Computed values

| Formula | Symmetry | Method | Debye temperature (elastic) [K] |
|---|---|---|---|
| CsSr<sub>2</sub>O<sub>6</sub>I | R-3, #148 | PBEsol+D3(BJ) | 285.0 |
| In<sub>3</sub>PSb<sub>2</sub> | P3m1, #156 | HSE | 229.3 |